Simulation summary

scandium gallium indium sulfide ScGaIn2S6 (space group Pm) by AM05 → computed E_gap 1.47 eV
ScInSSe (space group R3m) by HSE06 → computed E_gap 0.49 eV
K3SbS3 (space group R3m) by HISS → computed E_gap 3.89 eV
Nb3Au2 (space group I4/mmm), -1.5% uniaxial strain along [100] by r2SCAN → computed E_gap 0.00 eV